DFT results

| Crystal | Space group | Theory | Reflectance dip wavelength [nm] | Reflectance at the dip [%] |
|---|---|---|---|---|
| tetragonal Y₂ScMgC | P4/mmm | r2SCAN meta-GGA | 720 | 40 |